{"formula": "InBPAs", "sg": "R3m", "xc": "r2SCAN+D3(BJ)", "density of states within about 0.2 eV of the Fermi energy [states/eV per atom]": 0.237, "average Fermi velocity [10⁵ m/s]": 7.838}